DFT results

formula, space group, case, functional, "E_rel (reference: Cm ordering, 48% unlike pairs) [meV/atom]"
In2SeTe, Cm, -, PBE+D3(BJ), 4.278
As7Ga5In2, Cm, Cm atomic arrangement with 33% mixed pairs, PET-MAD-S 1.6 (machine-learned potential), 1.373